formula; space group; system; method; remark; result
AuCuRb2Cl2Br4; I4/mmm; S on the Br site (SBr), on 1 of 12 sublattice sites; r2SCAN; -; substitution energy E_sub 1.91 eV
W3TaSe6Te2; Pmm2; Bi on the Se site (BiSe) (site 1 of 3), with 2.78% bismuth; optB88-vdW; -; density of electronic states g(E) within roughly 0.4 eV on either side of the Fermi level 0.335 states/eV per atom
Sr2GeO4; P2_1/c; Se on the O site (SeO) (site 1 of 4), on 1 of 16 sublattice sites; MACE-MPA-0 (machine-learned potential); -; substitution energy E_sub 3.51 eV
InAlSc2YN5; C2/m; -; HSE06; -; calculated energy band gap 2.15 eV
AlAg4(100) slab; I4/m; 9.5 Å slab; r2SCAN+D4; doubtful; density of electronic states g(E) within roughly 0.2 eV on either side of the Fermi level 0.308 states/eV per atom
RhIr2(001) slab; I4_1/amd; 22.9 Å slab; HSE06; -; work function φ 5.42 eV
AlZn2Pt4La; R-3m; neutral Pt vacancy (VPt) (4-fold site), 32 atoms/cell; r2SCAN; -; "mean outward NN displacement Δr around the defect -0.096 Å; maximum host-atom displacement 0.262 Å"
CoTi5(10-10) slab; P6_3/mmc; 9.4 Å slab; PBEsol+DMFT; -; "highest long-lived on-site d-electron moment in the paramagnetic (PM) phase 0.338 μ_B; maximum instantaneous local moment of a d shell 1.705 μ_B; quasiparticle mass renormalisation 1.244"
ZrY3As4; Cmmm; Sb on the As site (SbAs) (next to 4 Y and 2 Zr), on 1 of 16 sublattice sites; r2SCAN; -; "a 8.140 Å; b lattice parameter 11.48 Å; cell parameter along the c axis 4.053 Å; average distance from the dopant site to its 6 nearest neighbors 2.965 Å; atomic volume change ΔΩ/Ω0 1.344 %"
Bi2MnMgS4Cl2; C2/m; -; r2SCAN+rVV10; "not the ground state; doubtful: it includes the strain energy of another functional's geometry"; formation energy per atom -1.16 eV atom⁻¹
Rh3MgCa2; P6_3/mmc; -; HSE06; -; calculated energy band gap 0.00 eV
Al6Ni2Co3Rh; Fmmm; Ag on the Ni site (AgNi), on 1 of 4 sublattice sites; HISS; -; "density of electronic states g(E) within roughly 0.4 eV on either side of the Fermi level 0.181 states/eV per atom; spin polarization near EF 10.55 %; total magnetic moment per cell 8.346 μ_B; maximum local spin moment 1.652 μ_B"
HfZrCS; P-6m2; neutral S vacancy (next to 6 Zr), 32-atom cell, from the pure elements; r2SCAN; -; E_f 4.53 eV
WNb2TaSe8; Pmm2; -; r2SCAN+rVV10; -; density of electronic states g(E) within roughly 0.4 eV on either side of the Fermi level 0.532 states/eV per atom
fergusonite LuNbO4; C2/c; Bi substituting for Nb, 1 in 4; HSE06; -; substitution energy E_sub 7.80 eV
PtSnS3Se; C2/m; -; GW (G₀W₀@PBEsol); -; "calculated largest spacing between adjacent energy levels near the Fermi level 1.374 eV; calculated energy separation between the highest filled and lowest empty states 1.374 eV"
SiBiTe3; -; two-dimensional structure; sX-LDA; -; "calculated largest spacing between adjacent energy levels near the Fermi level 1.646 eV; calculated energy separation between the highest filled and lowest empty states 1.646 eV"
Pt2Zn4AlSi; P-6m2; (11-20) surface, 6.3 Å film; HSE06; -; calculated energy band gap 0.00 eV
Hf3SiN; -; thin (110)-oriented layer, slab thickness of about 10 Å, surface indexed in the ordered cell; HSE06; -; calculated energy band gap 0.00 eV
Ga2Mn2Ge(10-10) slab; P-3m1; 7.1 Å slab; r2SCAN; -; net spin moment 1.37 μB/atom
4H-ZnS; P63mc; I substituting for S (site 2 of 2), 1 in 16; HSE06; doubtful: it includes the strain energy of another functional's geometry; substitution energy E_sub 3.00 eV
In3Ga3S2Se4; P3m1; Cl substituting for Se (site 1 of 4), 1 in 12; r2SCAN+D3(BJ); doubtful; "total magnetic moment per cell 0.365 μ_B; maximum local spin moment 0.027 μ_B"
CuBaGe3; I4mm; K on the Ba site (KBa), on 1 of 5 sublattice sites; r2SCAN; -; density of electronic states g(E) within roughly 0.4 eV on either side of the Fermi level 0.256 states/eV per atom
AgMgBa(100) slab; I4/mmm; 4.7 Å slab; r2SCAN; -; "mean nearest-neighbour (NN) spacing 2.975 Å; extent of the slab's atomic coordinates along the surface normal 3.377 Å; shortest nearest-neighbor distance 2.711 Å"
Al2GaCuRh2Hf3(010) slab; Amm2; 12.4 Å slab; HISS; -; work function φ 4.12 eV
Ni4PtCo2Fe; P4mm; -; v2-sregTM; -; "density of electronic states g(E) within roughly 0.4 eV on either side of the Fermi level 0.914 states/eV per atom; spin polarization near EF -56.06 %; maximum local spin moment 2.812 μ_B"
ZnCo4(110) slab; I4/m; 11.8 Å slab; r2SCAN; -; "density of electronic states g(E) within roughly 0.2 eV on either side of the Fermi level 0.724 states/eV per atom; spin polarization near EF -57.90 %; maximum local spin moment 2.066 μ_B"
HfZrTa2Se8; -; neutral Se vacancy (next to 2 Hf and 1 Ta) in a sheet, 36-atom cell, from the pure elements; r2SCAN+SOC; doubtful: it includes the strain energy of another functional's geometry; E_f 2.67 eV
Pt3Ba2; C2/c; neutral Pt vacancy (VPt) (site 2 of 2), barium-rich, 30 atoms/cell; BEEF-vdW; doubtful: it includes the strain energy of another functional's geometry; E_f 0.28 eV
GaV2Ta2Ge; C2/m; -; HSE06; -; volume per atom 15.0 Å³ per atom
Ni2InBi; P-6m2; Sb substituting for Bi (site 1 of 2), 1 in 9; SCAN+rVV10; doubtful: it includes the strain energy of another functional's geometry; substitution energy E_sub -0.75 eV
BiSb3Se6; P2_1/m; -; HSE06; -; calculated energy band gap 0.83 eV